According to PBEsol, a (001)-cut slab of Rh2B (roughly 8 Å in thickness, outermost Rh sites occupied by Au) has an electronic density of states near the Fermi level (within about 0.2 eV) of 0.526 states/eV per atom.